Simulation summary

| Compound | Symmetry | System | Method | Remark | Result | lab value |
|---|---|---|---|---|---|---|
| ScWB3 | Cmcm | - | r2SCAN | - | volume per atom 9.9 Å³/atom | - |
| BCPSi(10-10) surface | P3m1 | - | r2SCAN+rVV10 | may be polar | surface energy per unit area 2.04 J/m^2 | - |
| Al$_{2}$Mg$_{12}$Zn$_{7}$ | Cmmm | - | r2SCAN | - | total magnetic moment per atom 0.00 Bohr magnetons per atom | - |
| Mg$_{15}$O$_{18}$V$_{2}$ | P-31m | - | HSE06 | - | largest atomic magnetic moment 1.52 Bohr magnetons; J$_{s}$ 0.00 T; FM stabilisation energy against the most favourable competing order -66 meV per magnetic atom | - |
| NaLa3GeS3 | I4132 | - | HSE06 | - | theoretical E$_{g}$^dir 0.42 eV; theoretical band gap in the presence of spin-orbit coupling 0.20 eV | - |
| Nb$_{2}$S$_{9}$Ti | P2$_{1}$/m | - | r2SCAN+rVV10 | - | volume per atom 18.9 Å³/atom | - |
| rhombohedral NaSc36As32Te8 | R-3m, rhombohedral | - | r2SCAN+rVV10 | - | elongation of the Wulff shape 1; flatness of the equilibrium crystal shape 4.05; percentage area of the main crystallographic form in the equilibrium habit 63 %; Wulff-shape surface energy Σγ_hkl A$_{hkl}$/ΣA_hkl 0.44 J/m^2; 5 nm particle formation energy -1.413 eV per atom; sphericity of the Wulff shape 0.63 | - |
| Hf$_{4}$NaSr$_{2}$Zn$_{12}$ | R3m | - | r2SCAN+rVV10 | - | bulk modulus K 47 GPa | - |
| ordered In$_{1.5}$Ga$_{0.5}$O$_{3}$(21-31) surface | R-3 | - | r2SCAN | may be polar | surface energy per unit area 1.25 J/m^2 | - |
| ordered Mg$_{0.5}$Hg$_{0.5}$Te | P3m1 | - | r2SCAN+rVV10 | - | bulk modulus K 40 GPa | - |
| BiInNa$_{2}$Te$_{4}$ | R-3m | - | r2SCAN+rVV10 | - | volume per atom 30.9 Å³/atom | - |
| AlFeO$_{7}$Zn$_{4}$ | P2/m | - | r2SCAN+U | - | density ρ 3.44 g cm⁻³; E$_{compound}$ − E$_{competing}$ phases 168 meV atom⁻¹ | - |
| S$_{4}$Ti$_{3}$ | P-3m1 | - | r2SCAN+rVV10 | - | density ρ 3.80 g cm⁻³; E$_{compound}$ − E$_{competing}$ phases 90 meV atom⁻¹; cohesive energy per atom 5.45 eV per atom; electronic DOS g(E$_{F}$) 0.28 per eV per atom | S4Ti3 (R-3m): density = 3.82 g/cm³ (X-ray density, X-ray powder diffraction) |
| GeO$_{16}$Ti$_{7}$ | Cm | - | r2SCAN | - | total magnetic moment per atom 0.00 Bohr magnetons per atom | - |
| Y2Ir2O7 | Fd-3m | spins: c | r2SCAN with spin-orbit coupling | - | r2SCAN+SOC band gap 0.00 eV | - |
| CdO$_{3}$Sn | R3c | - | r2SCAN | - | shear modulus 79 GPa; Young's modulus E 207 GPa | - |